compound & symmetry & case & functional & remark & result \\
\hline
bare, unpassivated (110) RuAl & - & Cl atom (bonded to W, and to Al and Ru of the surface) of intact adsorbed WOCl4, adsorbate coverage of 1.00 per nm² & r2SCAN ΔSCF on r2SCAN+rVV10 geometries & not checked against measurements; at best metastable, as a reacted form is lower & chemical shift of the chlorine 2p3/2 binding energy relative to chlorine bonded to tungsten in WOCl₄ vapour, corrected by adding the work function of the adsorbate-free surface -2.75 eV; initial-state Cl 2p3/2 chemical shift referenced to W-bonded Cl in the free WOCl₄ molecule, after adding the surface's pre-adsorption work function -0.27 eV; Cl 2p3/2 core-level shift minus its initial-state part, both relative to Cl bonded to W in gas-phase WOCl₄ and with the adsorbate-free surface work function added -2.48 eV \\
aqueous half-reaction [Cu(S2O3)(H2O)3] + e⁻ ⇌ [Cu(S2O3)(H2O)3]⁻ & - & ligand, in any protonation state: thiosulfate & r2SCAN-D4/SMD//B3LYP-D4 with 12 explicit outer waters & the method's mean absolute error on like measurements is 0.30 V & standard potential E° vs. SHE 0.14 V \\
the gas-phase reaction ZrCp2Me2 + NH3 → ZrCp2Me(NH2) + CH4 & - & - & r2SCAN-D4//PBE0-D3(BJ) & not checked against measurements & ΔH_rxn at 298 K -110.5 kJ mol⁻¹ \\
amorphous HfO2 between TiN(001) electrodes with 5.2 more O per nm² & - & C on O's site (in the electrode's outer plane; nearest its centre are C at 0.0 Å, N at 1.4 Å and Ti at 2.1 Å) in a stack & PBEsol on r2SCAN geometries & atoms' shifts narrowly missed their lab check; one small model of the interface; the stack has a lower, rebuilt form; includes a wider rearrangement of the stack; atoms move off their sites & initial-state O 1s core-electron binding energy shift (ΔCEBE) induced by the defect on one atom lying 2.8 Å from its centre, the lower in value of 2 classes at that radius -0.19 eV; initial-state ΔBE(O 1s) due to the defect (single atom, higher ΔBE of 2 site types 2.8 Å from defect center) -0.04 eV; initial-state N 1s binding-energy shift caused by the defect (mean over 2 atoms 3.0 Å from the defect's centre, the 4th highest in value of 4 sorts there) -0.06 eV; defect-induced N 1s BE shift without final-state effects (one atom 3.0 Å from the defect center, 3rd highest signed value of the 4 site types there) -0.01 eV; initial-state N 1s binding-energy shift caused by the defect (mean over 3 atoms 3.0 Å from the defect's centre, the 2nd highest in value of 4 sorts there) 0.07 eV; initial-state N 1s BE shift due to the defect for the atom with the highest of 4 distinct values 3.0 Å from its center 0.27 eV \\
a-Al₂O₃ functionalized with OH at 7.2 groups/nm² & - & C atom (in a molecule with no bond to the surface; bonded to 2 O and C) of intact adsorbed CF3COOH, adsorbate coverage of 0.90 per nm² & r2SCAN on r2SCAN+rVV10 geometries & one small patch, and a learned potential made the glass; the surface is metastable, as it has a lower form; at best metastable, as a reacted form is lower & Bader charge on C in the ground state 1.80 e \\
ZnGaInO₄ & P2/m, #10 & Hf substitutional on Ga, ordered-cation model, ground-state structure for each q & DD-r2SCAN & not checked against measurements & lowest of the three principal elastic dipole components, charge +1, Fermi level pinned to the VBM (positive = lattice dilation) 8.9 eV; intermediate principal value of the force dipole tensor (elastic dipole, positive for dilation of the crystal) in the +1 charge state, E_F at the valence band top 9.0 eV; elastic dipole tensor, max. principal value (q = +1, E_F at VBM, > 0 for expansion) 17.1 eV \\
monoclinic HfO₂ & P2₁/c, #14 & O interstitial neighboring an O interstitial, net charge +2 e & r2SCAN meta-GGA & such values missed their lab check & oxygen 1s initial-state chemical shift in binding energy, referenced to the perfect lattice, for the atom with the 2nd highest value among 3 distinct kinds lying 2.9 Å from the centre of the defect 0.65 eV; initial-state O 1s core-level binding-energy shift relative to the perfect crystal (single atom 2.9 Å from the defect center, highest value among 3 inequivalent sites at that distance) 3.06 eV; initial-state shift in O 1s core-electron binding energy (ΔCEBE) from its perfect-crystal value, for a single atom 3.0 Å from the defect center 0.36 eV; initial-state shift in O 1s core-electron binding energy (ΔCEBE) from its perfect-crystal value, for a single atom 3.8 Å from the defect center 0.29 eV; initial-state shift in O 1s core-electron binding energy (ΔCEBE) from its perfect-crystal value, for a single atom 4.0 Å from the defect center 0.23 eV; initial-state shift in O 1s core-electron binding energy (ΔCEBE) from its perfect-crystal value, for a single atom 4.2 Å from the defect center 0.41 eV \\
elementary step CH₂CH(CH)O* + * → CH₂CH(C)O* + H* on Mo(321) & - & - & optB88-vdW//rev-vdW-DF2 & not checked against measurements & reaction energy E_rxn, non-interacting separate adsorbates -0.65 eV \\
Ru & P63/mmc & Mo on Ru's site at the I1 stacking fault on (0001) & r2SCAN meta-GGA & not checked against measurements; the reference site may not be converged & ΔE_seg (site adjacent to the fault plane, nearest position, negative = segregation favored) -0.032 eV \\
wurtzite GaN with 16.7% Gd on the cation sublattice & - & (0001) layer biaxially strained by -1%, one Ga₄₀Gd₈N₄₈ quasirandom cell, no configurational averaging & DFT-LDA & not checked against measurements & piezoelectrically stiffened longitudinal sound velocity along the c axis 6.78 km s⁻¹ \\
the aqueous cleavage of the Si-H bond of SiH(SiH3)2-H (a cluster model of silicon) by NH2O⁻ & - & 3 further explicit waters, etchant at 1 mol/L, associative path & ωB97M-V/SMD//B3LYP-D4 & this method missed its lab check; the change with temperature is unreliable & Gibbs free energy barrier at 80 °C (largest rise from the reactants or any preceding minimum) 80.8 kJ mol⁻¹; log10(k_Eyring/s⁻¹) per bond at 80 °C with 1 mol/L etchant 0.9 \\
alpha-quartz SiO₂ & - & Zr substitutional on Si neighboring H in an interstitial position, charge +1, atom: O with 1 H at 0.99 Å, 1 Si at 1.70 Å and 1 Zr at 2.13 Å, 1.0 Å from the defect & HSE06 ΔSCF on r2SCAN geometries & such values missed their lab check & O 1s XPS chemical shift relative to the defect-free host 2.94 eV \\
pristine (100) surface of TiN & - & reaction SiPh(OMe)3 → SiPh(OMe)2* + OMe* (SiPh(OMe)3 = trimethoxy(phenyl)silane), lateral cell area: 1.16 nm² & rev-vdW-DF2//r2SCAN+rVV10 & not checked against measurements & E(adsorbed products) − E(separated reactants) -1.55 eV \\
4H-SiC & - & B substitutional on C neighboring a N substitutional on C, 4H polytype, charge +1, spin 1/2, on the hexagonal site of C and the quasi-cubic site of C, about C1 symmetry & DD-PBE0 on HSE06 geometries & - & summed spin population Σρ(B) 0.30 electrons; summed spin population Σρ(C) 0.50 electrons; summed spin population Σρ(N) 0.00 electrons; summed spin population Σρ(Si) 0.20 electrons \\
Ge2Si≡Si• center near the interface of HfO₂/SiO₂ with Si₀.₇₅Ge₀.₂₅(001) coherently strained to Si & - & 0.6 Å into the Si0.75Ge0.25 from interface 4, the lower (001) face of Si0.75Ge0.25 against SiO2, total charge +1, reaction: Si-H + H on an anion → bare Si + H2 & r2SCAN + harmonic transition-state theory & one path at one site in one model; only H's modes are counted; no tunnelling; the same calculation in HSE06 missed its lab check & forward-rate isotope ratio, H over D, at T = 125 °C 4.4; forward-rate isotope ratio, H over D, at T = 400 °C 2.6; k_r,H/k_r,D at 125 °C 2.0; k_r,H/k_r,D at 400 °C 2.0 \\
Cu(C₂H₂N₃)(H₂O)₅⁺ (aq) & - & octahedral, doublet, ligand bound by 1 ring N; ligand, in any protonation state: 1,2,4-triazole & B3LYP-D4/C-PCM with 12 explicit outer waters & - & avg. d(Cu–N_ring) 1.970 Å; ⟨r(Cu–OH2)⟩ 2.203 Å; number of solute–outer water hydrogen bonds with the solute as donor 8; total number of HBs accepted from the outer solvating waters 5 \\
Pca2₁ HfO₂ with 9.38% Zn on cation sites, compensated by vacancies on 4.69% of O sites & - & fully relaxed, single Hf₂₉Zn₃O₆₁ SQS & r2SCAN meta-GGA & - & direction-averaged clamped-strain static permittivity 22.3; clamped static relative permittivity along a (long axis) 19.5; κ along b (static, fixed strain) 23.6; κ along the polar axis c (static, fixed strain) 23.9 \\
zinc-blende Si₀.₅Ge₀.₅ & F4̄3m, #216 & Fe in an interstitial position, ordered alloy, total magnetic moment 3 μB for q = +1 and 2 μB for q = 0 & HSE06 hybrid DFT & - & configuration-coordinate difference ΔQ between the q = +1 and q = 0 equilibrium geometries 1.56 amu^½ Å; maximum ionic displacement between the +1 and 0 charge states 0.12 Å \\
gaseous AsCl2Br & - & name: bromodichloroarsine & B2GP-PLYP-D3(BJ)//ωB97X-D3(BJ) & - & IE_v 10.43 eV \\
CH₃CH₂C(O)CHCCC adsorbate on Ir(211) & - & - & rev-vdW-DF2 & this method missed its lab check & E_form (ref. CH₄(g), H₂O(g), H₂(g)) 6.53 eV \\
gaseous SiH3CH2SiH2Me & - & name: 1,3-disilabutane & ωB97M-V without VV10//ωB97X-D3(BJ) & - & molecular dipole moment 0.67 D; rotationally averaged electronic polarisability in the static limit 12.0 Å^3 \\
gaseous Ru(allyl)(CO) & - & name: (allyl)(carbonyl)ruthenium & ωB97M-V without VV10//ωB97X-D3(BJ) & - & molecular dipole moment 2.07 D \\
a-Si₃N₄ surface bearing 4.3 NH₂ groups and 4.3 NH groups per nm² & - & WF6 adsorbed on a full inhibitor layer of acetic acid (bound by AcOH + NH2* → C2H3O2* + NH3; 4.3 per nm²), less one molecule per cell,, lateral cell area: 1.16 nm² & transition-state theory on rev-vdW-DF2//r2SCAN+rVV10 & not checked against measurements; one patch of a glass that a learned potential made; the slab has a lower form; with estimated vibrations & log10(k_des/s⁻¹) for molecular desorption at 250 °C 13.0 \\
(100) surface of CuAl₂ (θ) with one F atom per periodic cell adsorbed on its terminating Al plane & - & cut leaving the top layer 1.09 Å over a (Al) layer, lateral cell area 115 Å² & r2SCAN + Boltzmann transport & this method missed its lab check on pure metals; the bare face reconstructs in this cell & diffusivity of surface scattering, 1 - p (0 if perfectly specular) 0.474; excess resistivity × film thickness per surface, thick-film limit, mean over current directions 6.91 μΩ cm nm; surface-scattering contribution to the resistivity–thickness product per surface, thick-film limit, current along [001] 5.72 μΩ cm nm; surface-scattering contribution to the resistivity–thickness product per surface, thick-film limit, current along [010] 8.09 μΩ cm nm; defect cross-section for diffuse scattering 0.6 Å²; increase in ρt over the clean surface, normalized to 1 defect per nm² 0.09 μΩ cm nm \\